HSE06 hybrid DFT gives Ba$_{6}$PbGe$_{14}$Si$_{9}$O$_{54}$ (Pm) a calculated band gap with spin-orbit coupling of 4.20 eV.

HSE06 hybrid DFT predicts that Ga27As25N2 (P1) has a calculated band gap with spin-orbit coupling of 0.72 eV, a density of 5.33 g/cm³ and an energy above competing phases of 62 meV/atom.

HSE06 hybrid DFT predicts that Ga$_{8}$Ti$_{7}$OsO$_{28}$ (P1) has a calculated band gap with spin-orbit coupling of 2.62 eV and a density of 4.58 g/cm³.

HSE06 hybrid DFT gives MgAl$_{6}$GeP$_{8}$ (Pm) a calculated band gap with spin-orbit coupling of 2.15 eV.

r²SCANh predicts that Ca$_{24}$PtSn$_{3}$O$_{32}$ (Pm$\bar{3}$m) has a calculated band gap with spin-orbit coupling of 3.76 eV, a density of 3.94 g/cm³ and an energy above competing phases of 9 meV/atom.

r²SCANh gives La$_{9}$Ta$_{2}$PoO$_{21}$ (P1) a calculated band gap with spin-orbit coupling of 1.90 eV, a density of 7.09 g/cm³ and an energy above competing phases of 12 meV/atom.

r²SCANh gives Cu15GaB16Se16S16 (P1) a calculated band gap with spin-orbit coupling of 1.36 eV, a density of 4.94 g/cm³ and an energy above competing phases of 73 meV/atom.

HSE06 hybrid DFT predicts that HgSn11(C2O4)12 (C2) has a calculated band gap with spin-orbit coupling of 2.84 eV.

HSE06 hybrid DFT predicts that Cs$_{6}$Mg$_{5}$RuBr$_{18}$ (P$\bar{3}$1m) has a calculated band gap with spin-orbit coupling of 3.33 eV.

r²SCAN+rVV10 predicts that GeSi$_{8}$C$_{9}$ (P31m) has a calculated band gap with spin-orbit coupling of 2.61 eV.

HSE06 hybrid DFT predicts that La$_{31}$IrO$_{48}$ (R$\bar{3}$) has a calculated band gap with spin-orbit coupling of 2.56 eV, a density of 6.08 g/cm³ and an energy above competing phases of 33 meV/atom.

HSE06 hybrid DFT predicts that Gd$_{16}$Si$_{7}$O$_{36}$(AsO$_{4}$) (P1) has a calculated band gap with spin-orbit coupling of 2.29 eV.

HSE06 hybrid DFT predicts that GeSi19C20 (Pm) has a calculated band gap with spin-orbit coupling of 3.06 eV.

HSE06 hybrid DFT predicts that CuIn$_{2}$Al$_{2}$F$_{15}$ (P$\bar{1}$) has a calculated band gap with spin-orbit coupling of 3.69 eV.

HSE06 hybrid DFT predicts that Cu$_{6}$Mg$_{4}$TaAsO$_{12}$ (C2/m) has a calculated band gap with spin-orbit coupling of 2.72 eV.

HSE06 hybrid DFT gives Ac$_{7}$ZnGa$_{3}$ThN$_{12}$ (P$\bar{1}$) a calculated band gap with spin-orbit coupling of 2.66 eV.